| crystal | symmetry | functional | remark | highest phonon wavenumber at q = 0 (without LO–TO splitting) [1/cm] |
|---|---|---|---|---|
| RbTaO3 | R3m | r2SCAN meta-GGA | without LO-TO splitting | 532 |
| KNaSe | Pnma | r2SCAN+rVV10 | without LO-TO splitting | 197 |
| orthorhombic NaAuS | Cmcm, orthorhombic | r2SCAN+rVV10 | without LO-TO splitting | 347 |
| rhombohedral TlAlO2 | R32, rhombohedral | r2SCAN meta-GGA | without LO-TO splitting | 875 |
| SrHfN2 | P63/mmc | r2SCAN+rVV10 | without LO-TO splitting | 627 |
| NaOH·2H2O | Cm | r2SCAN+rVV10 | without LO-TO splitting | 3762 |
| triclinic Ca8Si19O40F12 | P1, triclinic | r2SCAN meta-GGA | without LO-TO splitting | 1240 |
| ilmenite NaSbO3 | R-3, rhombohedral | r2SCAN+rVV10 | without LO-TO splitting | 666 |